monoclinic Br3 H2 K3 (C2/m) was studied in r2SCAN+rVV10, where its formation energy per atom equals -1.45 eV atom⁻¹.
Within r2SCAN, monoclinic Ag1 Li1 Pu2 Se4 (P2/m) is found to have a formation energy per atom of -1.50 eV atom⁻¹.
orthorhombic Ag1 As2 Sm1 (Pnma) was studied in r2SCAN, where its formation energy per atom equals -0.90 eV atom⁻¹.
Within r2SCAN, monoclinic As1 V1 Zr1 (P21/m) is found to have a formation energy per atom of -0.95 eV atom⁻¹.
Within r2SCAN, tetragonal ordered SrZn2Sn1.5Ge0.5 (P-4m2) is found to have a formation energy per atom of -0.39 eV atom⁻¹.
Within r2SCAN, monoclinic Cr1 Na2 S6 Sb2 (C2/m) is found to have a formation energy per atom of -0.77 eV atom⁻¹.
Within r2SCAN, Tl2Ru2O7 (Fd-3m) is found to have a formation energy per atom of -1.04 eV atom⁻¹.
Within r2SCAN, tetragonal Al1 Fe2 V1 (P4/mmm) is found to have a formation energy per atom of -0.20 eV atom⁻¹.
Ag2AuPS4 (Fmm2) was studied in r2SCAN, where its formation energy per atom equals -0.18 eV atom⁻¹.
Within r2SCAN+rVV10, monoclinic Bi1 In1 Mg2 (P21/m) is found to have a formation energy per atom of -0.14 eV atom⁻¹.
ZnMnO(AsO4) (Pnma) was studied in r2SCAN+U, where its formation energy per atom equals -1.70 eV atom⁻¹.
Within r2SCAN, monoclinic Ag1 Ge2 Sr1 (P21/m) is found to have a formation energy per atom of -0.41 eV atom⁻¹.
Within r2SCAN, orthorhombic Pd3 Rh3 Ti2 (Pmmm) is found to have a formation energy per atom of -0.62 eV atom⁻¹.
Within r2SCAN, tetragonal Au5 Ca1 Mg4 (P4/mmm) is found to have a formation energy per atom of -0.64 eV atom⁻¹.
Within r2SCAN, monoclinic Ga2 Ge1 Mg8 (C2/m) is found to have a formation energy per atom of -0.12 eV atom⁻¹.
tetragonal Nb1 Ni2 Rh1 (P4/mmm) was studied in r2SCAN, where its formation energy per atom equals -0.37 eV atom⁻¹.
Within r2SCAN, trigonal Be2 H8 Mg1 Sr1 (P-3) is found to have a formation energy per atom of -0.34 eV atom⁻¹.
orthorhombic B2 Ir3 (Imma) was studied in r2SCAN, where its formation energy per atom equals -0.24 eV atom⁻¹.
monoclinic Ca2 Ga1 O6 Ta1 (C2/m) was studied in r2SCAN, where its formation energy per atom equals -3.03 eV atom⁻¹.
monoclinic Pd3 Se2 Te2 (C2/m) was studied in r2SCAN, where its formation energy per atom equals -0.28 eV atom⁻¹.
monoclinic Ag1 Ca2 Ge2 (C2/m) was studied in r2SCAN, where its formation energy per atom equals -0.61 eV atom⁻¹.
Within r2SCAN+rVV10, monoclinic I6 Pu1 Y1 (C2) is found to have a formation energy per atom of -1.51 eV atom⁻¹.
Within r2SCAN, tetragonal B2 Co5 Fe1 Zn2 (P4/mbm) is found to have a formation energy per atom of -0.04 eV atom⁻¹.
Within r2SCAN, rhombohedral Ba1 Cu2 Pt1 (R3m) is found to have a formation energy per atom of -0.37 eV atom⁻¹.